First-principles data

amorphous form of InGaZnO₄, Zn atom (bonded to 4 O; 3.25 Å from the defect) at an O vacancy (charge +2; the missing O was bonded to 2 In, 1 Ga and 1 Zn; nearest metals Zn at 2.5 Å, In at 2.5 Å, Ga at 2.7 Å, In at 2.8 Å and Zn at 3.1 Å)
functional: LAK on r²SCAN geometries
remark: such values missed their lab check; a learned potential made the glass
quadrupole coupling C_Q of ⁶⁷Zn: 18.7 MHz